DFT results

rev-vdW-DF2//r2SCAN+rVV10 run on methylated a-SiO2 slab modeling SiOCH, bearing 2.8 Si-CH3 groups and 1.4 OH groups per nm², pivalic acid adsorbed, slab cell with a surface area of 1.45 nm² (remark: not checked against measurements; one patch of a glass that a learned potential made; the slab may have a lower form) finished: molecular adsorption energy (negative if bound) = -0.82 eV